First-principles data

Q: What does PBEsol give for the band of the O-H stretch of OH bonded to Si (one mode per cell) at the reacting site before the step B-O-H* + Hf(NMe2)4 → B-O-Hf(NMe2)3* + HNMe2 (earlier: BCl3 binds at O-H and loses Cl as HCl, then H2O replaces the grafted group's Cl with OH, releasing HCl (twice)) on hydroxylated (101) face of α-cristobalite SiO2 with 4.9 OH nm⁻² present as single silanols (cell area 1.6 nm²)?
A: The mean length of the stretching bonds is 0.976 Å.